HISS predicts that Hf2Zr2CrN5 (Immm, orthorhombic) (magnetic ordering: ferromagnetic) has a magnetic moment of 0.32 μB/atom.

WC gives Ni7Cu2 (P-62m) a magnetic moment of 0.39 μB/atom.